DFT results

At the PBEsol level, V2Er [P6/mmm, No. 191] shows an elastic constant C13 of 66.63 GPa, an elastic constant C33 of 142.2 GPa, an elastic constant C44 of 24.64 GPa, a largest spin moment on one atom of 2.546 μB, a Poisson's ratio (Hill average) of 0.360 and a longitudinal speed of sound in a polycrystal of 4.104 km/s. At the rev-vdW-DF2 level, SnTiSSe3 [Cm, No. 8] shows a volume of 23.9 Å³/atom. At the PBEsol level, EuAgSeF [P4/nmm] (remark: doubtful: the average over energy may be far from the value at the Fermi level itself, and can even change the other way) shows a density of states within about 0.2 eV of the Fermi level of 2.553 states/eV per atom. According to r²SCAN, TaNb2N3 [Immm] (at 3 GPa) has a lattice constant a of 3.103 Å, a lattice constant b of 4.389 Å, a lattice constant c of 9.388 Å, a density of 10.62 g/cm³, a mean distance to the nearest neighbour of 2.169 Å and a shortest distance from N to its first shell of neighbours of 2.138 Å. At the LDA level, RhMnAsO [Pmmn, No. 59] (spins up-down-up-down) (remark: doubtful) shows an energy relative to the parallel start of -29.78 meV per Mn atom. At the PET-OMat-S (machine-learned potential) level, HgAu2Sc3 [P4/mmm, No. 123] shows a shear modulus (Hill average) of 34.06 GPa, a Young's modulus (Hill average) of 90.69 GPa, an elastic constant C11 of 123.2 GPa, an elastic constant C12 of 75.04 GPa, an elastic constant C13 of 73.68 GPa and an elastic constant C33 of 116.7 GPa. At the revPBE0 level, ordered Mg0.5Zn0.5Se [Pmc2_1, No. 26] shows a calculated smallest direct gap of 3.707 eV. According to EV93, PbNiCl6 [R-3, No. 148] has a hole mass (harmonic mean over directions) of 1.591 m_e. According to PBEsol, FeAlSn [I4mm] has a volume of 15.2 Å³/atom. At the r²SCAN level, BaRbAs [P-62m, No. 189] (on the lattice of KBaAs) shows an elastic constant C33 of 54.97 GPa, an elastic constant C44 of 11.61 GPa, a Poisson's ratio (Hill average) of 0.350, a longitudinal speed of sound in a polycrystal of 3.159 km/s, a transverse speed of sound in a polycrystal of 1.516 km/s and an elastic Debye temperature of 155.2 K. According to r2SCAN+D3(BJ), Nb5TaC3Se6 [Cm, No. 8] has a volume of 17.3 Å³/atom. At the PET-OMAD-S (machine-learned potential) level, Cd6Cs3Rb3AsP5 [P31m, No. 157] (-1.5% uniaxial strain along [1-100]) shows a volume of 30.8 Å³/atom.